rev-vdW-DF2 gives interstitial O at the coincidence interface of Pnma NiSi(010) with two sheets of graphene (one solute atom per 1.13 nm², matched at 4:21 surface cells, rotated by 12.6°, graphene strained by 2.4% and 1%) (remark: the same calculation in r2SCAN missed its lab check; an idealized interface, with no sites tried inside the graphene) a per-solute change in Griffith work of fracture with the solute retained on the graphene surface (Rice-Wang theory, negative if embrittling) of 4.26 eV.
rev-vdW-DF2//r2SCAN+rVV10 gives the reaction [C4H10O3P]H* + Hf(OtBu)4 → [C4H10O3P]Hf(OtBu)3* + tBuOH (Hf(OtBu)4 = tetrakis(tert-butoxo)hafnium) at a full inhibitor layer of butylphosphonic acid (bound by BuPO3H2 → PC4H10O3* + ½ H2; 5.4 per nm²), less one molecule per cell, on bare (110) face of tungsten (1.48 nm² supercell) (remark: not checked against measurements; a higher saddle may lie on the way; an inhibitor lifts off the surface, over an unknown barrier; an unconfirmed saddle; the reference layer relaxed to a lower form) a transition-state energy relative to the separated reactants of 0.53 eV and an energy barrier with respect to the adsorbed state of 1.21 eV.
CCSD(T)//ωB97X-D3(BJ) predicts that the gas-phase EI fragmentation FSO₃H + e⁻ → [SO₂(OH)]⁺ + F + 2e⁻ (parent molecule: fluorosulfonic acid) (remark: not checked against measurements) has a thermodynamic threshold energy at 0 K of 14.08 eV.
a mean-field microkinetic model on optB88-vdW//rev-vdW-DF2 (worse than guessing on published processes) predicts that Ru thermal ALD on Ru(0001) with Ru(cymene)(chd) as precursor and O₂ as co-reactant (doses: 10 Pa for 2 s then 100 Pa for 10 s, with 5 s purges, chd: 1,3-cyclohexadiene, cymene: p-cymene) (remark: this model missed its lab check; the model has no sink for the precursor's carbon, so any that stays limits growth; no growth of Ru, with solid RuO2 favoured; that may be false, as this functional puts deposition too far uphill) has a net Ru deposition per ALD cycle at 100 °C of 0.00 atoms/nm² and a net Ru deposition per ALD cycle at 200 °C of 0.00 atoms/nm².
DD-PBE0 on HSE06 geometries predicts that a V_Ga-Fᵢ pair in GaN (spin-1/2 center with charge -1 and roughly C1 symmetry) has an integrated spin density summed over all F sites of 0.02 electrons, an integrated spin density summed over all Ga sites of -0.01 electrons and an integrated spin density summed over all N sites of 0.99 electrons.
PBEsol on HSE06 geometries gives Al_Hf in HfZrO₄ in #7 (polar orthorhombic phase, Hf and Zr in alternate (001) planes, charge 0, spin 1/2, about C1 symmetry, nucleus: Al with 6 O at 1.90 to 2.00 Å, part of the defect, 1.97 Å from the atom with the most spin) (remark: a lower, rearranged state exists; the isotropic part lacks core polarization) a ²⁷Al Fermi contact coupling A_iso of -22.2 MHz and a ²⁷Al anisotropic hyperfine constant b (A∥ = a + 2b) of 0.68 MHz.
rev-vdW-DF2 gives the band of the Si-H stretch of SiH bonded to four Si (one mode per cell) at the reacting site after the step SiH4(g) → SiH3* + H* (at an adatom and the nearest rest atom (bare Si and bare Si)) on clean Si(111)-2×2 with adatoms (cell area 1.5 nm²) (remark: the product may have lower forms) a harmonic normal-mode frequency of 2042 cm^-1.
harmonic transition-state theory on optB88-vdW//rev-vdW-DF2 gives the elementary step MoOCl₄* → MoOCl₃* + Cl* on B-covered Mo(110) with 23.2 preadsorbed B atoms per nm² (surface cell area 1.12 nm²) (remark: the same calculation in rev-vdW-DF2 missed its lab check on clean surfaces' barriers) a log10 of the reverse rate constant in s⁻¹ at 300 °C, per site at unit coverages of -2.6 and a log10 of the reactive sticking probability at 300 °C of 0.0.
optB88-vdW//r2SCAN+rVV10 predicts that the reaction O-H* + Ru(C6H6)(chd) → O-Ru(C6H6)(chd·H)* (Ru(C6H6)(chd) = (benzene)(1,3-cyclohexadiene)ruthenium) at a full inhibitor layer of bis(dimethylamino)dimethylsilane (bound by SiMe2(NMe2)2 + H* → SiC4H12N* + C2H7N; 2.1 per nm²), less one molecule per cell, on a-SiO₂ with an OH site density of 4.1 sites/nm² (1.45 nm² supercell) (remark: not checked against measurements; one patch of a glass that a learned potential made; the reference layer relaxed to a lower form; the slab has a lower form) has a reaction energy before product desorption, relative to the separated reactants of -0.59 eV.
r2SCAN+rVV10 predicts that wurtzite AlN with In on 8.33% of the cation sites and La on 8.33% of the cation sites (stress-free, one quasi-random Al40In4La4N48 cell, single domain) (remark: not checked against measurements) has an elastic constant C11 of 323 GPa, an elastic constant C12 of 135 GPa, an elastic constant C13 of 107 GPa, an elastic constant C33 of 324 GPa and an elastic constant C44 of 88 GPa.
HSE06 on r2SCAN geometries predicts that an O atom (bonded to 1 In and 2 Ga; 3.29 Å from the defect) at interstitial H (charge +1; as a hydroxyl; nearest metals In at 2.5 Å, Zn at 2.5 Å, Zn at 2.5 Å, Ga at 2.9 Å and In at 3.2 Å) in a-InGaZnO (In:Ga:Zn = 1:1:2) (remark: such values missed their lab check; a learned potential made the glass) has a NQCC C_Q for ¹⁷O of 5.31 MHz.
CCSD(T)//ωB97X-D3(BJ) predicts that the gas-phase dissociative ionization e⁻ + TeO(OH) → Te(OH) + O⁺ + 2 e⁻ (remark: not checked against measurements) has a thermodynamic threshold energy at 0 K of 17.36 eV.
HSE06-D3(BJ)//r2SCAN+rVV10 predicts that the etch step *Al + *NH2 + HF(g) → *Al-F + NH3(g) (HF turning NH2 into NH3) on AlN(0001) with 75% of the top-layer Al atoms terminated by NH₂ and 25% by NH₃ (1.00 nm² surface cell) (remark: not checked against measurements; the polar slab has an unscreened field) has a ΔE (separated reactants → separated products) of -1.50 eV, a reaction energy from separated reactants to separated products at the most favorable site found of -1.56 eV and a reaction energy from separated reactants to adsorbed products of -0.31 eV.
r²SCAN predicts that Sn_In in InGaZnO₄ in #10 (Ga and Zn ordered in rows, charge +1, on the In site with 6 O at 2.17 to 2.23 Å, atom: In with 6 O at 2.15 to 2.21 Å, 3.3 Å from the defect) has a ground-state Bader charge of In of 1.94 e and a change in In Bader charge relative to the perfect crystal of 0.00 e.
scalar-relativistic r2SCAN predicts that an isolated Ni⁰–La⁰ atom pair (lowest electronic state found, unrestricted calculation) has a net number of unpaired spins at a separation of 0.7 Å of 3, a net number of unpaired spins at a separation of 0.8 Å of 1, a net number of unpaired spins at a separation of 0.9 Å of 1, a net number of unpaired spins at a separation of 1 Å of 1, a net number of unpaired spins at a separation of 1.1 Å of 1 and a net number of unpaired spins at a separation of 1.2 Å of 1.
PBE0-D3(BJ)//ωB97X-D3(BJ) gives the pre-reaction complex of the gas-phase ligand exchange NbI₅ + AlCl₃ → NbClI₄ + AlCl₂I (multiplicity: singlet) (remark: not checked against measurements) an enthalpy minus the summed enthalpies of the isolated reactants, all at 298 K of -68.1 kJ/mol.
r2SCAN molecular dynamics gives one impact of a neutral 15 eV Ar atom on pristine monoclinic HfO₂(1̄11) (incidence: normal, impact parameters: 0.80 Å (O, 1.2 Å deep) and 1.59 Å (Hf, 1.2 Å deep), slab temperature: 0 K, depth origin: topmost host atom, positive downward) (remark: the total energy wasn't well conserved; one trajectory, not a mean) an instantaneous projectile kinetic energy (t = 53.2 fs) of 1.51 eV, an instantaneous projectile kinetic energy (t = 75.5 fs) of 1.56 eV, an instantaneous projectile kinetic energy (t = 114.5 fs) of 2.74 eV, an instantaneous projectile kinetic energy (t = 132.5 fs) of 2.92 eV, an instantaneous projectile kinetic energy (t = 150.5 fs) of 2.93 eV and an instantaneous projectile kinetic energy (t = 186 fs) of 2.91 eV.
LC-ωPBE-D3(BJ)/SMD//B3LYP-D4 gives the scission of the Si-N bond of Si(NH₂)₃-N(SiH₃)₂ (a Si3N4 model cluster) by HF₂⁻ in aqueous solution (extra explicit waters: 3, etchant: 1 M, mechanism: associative, path: alternative to the lowest found) (remark: this method missed its lab check; ωB97M-V's Si-N barriers are far below those from measured etch rates) a Δ‡G at 25 °C (greatest increase from the reactants or any preceding local minimum) of 86.1 kJ/mol.
transition-state theory on PBE0-D3(BJ) predicts that the gas-phase reaction AlH2(NMe2) → AlH3 + MeN=CH2 (remark: not checked against measurements; the saddle lies below the separated products) has a log10 of the first-order rate coefficient at the high-pressure limit, in s⁻¹, at 200 °C of -4.1, a log10 of the first-order rate coefficient at the high-pressure limit, in s⁻¹, at 300 °C of -0.7 and a log10 of the first-order rate coefficient at the high-pressure limit, in s⁻¹, at 400 °C of 1.4.
CCSD(T)//ωB97X-D3(BJ) predicts that the loss of one Zn atom from Zn(OSiH₃) to give SiH₃O in the gas phase (remark: not checked against measurements) has a BDE at 0 K of 2.21 eV.
r²SCAN predicts that interstitial H in amorphous In-Ga-Zn oxide (In:Ga:Zn = 1:4:1) (charge +1, as a hydroxyl whose O is bonded to Ga at 1.84 Å, Zn at 2.05 Å, with the next O 1.96 Å from H) (remark: a learned potential made the glass; this method's wavenumbers just missed their lab check) has a harmonic O–H stretch wavenumber of 3434 cm^-1, an O–H distance of 0.981 angstrom and a Bader atomic charge of H of 0.62 e.
HSE06 gives Pt vacancy in freestanding monolayer 1T-PtSe₂ (remark: depends on the cell's size; a hybrid suits the metal reservoir poorly; not checked against measurements) a ΔHf(q = 0) vs fcc Pt of 3.83 eV, an E_f (q = 0, Pt-rich) of 3.83 eV and an E_f (q = 0, Se-rich) of 2.28 eV.
r2SCAN + defect scattering theory predicts that off-center N on the Mo site in Mo₃Si in #223 (remark: not checked against measurements) has a specific residual resistivity (dilute limit) of 20.3 μΩ cm per at.%.
PBEsol gives B1-phase AlN with Er occupying 33.3% of cation sites (0 GPa, Al₃₂Er₁₆N₄₈ quasirandom supercell, single configuration) (remark: the same calculation in r2SCAN+rVV10 missed its lab check) a total energy relative to the wurtzite structure of 217.0 meV per formula unit.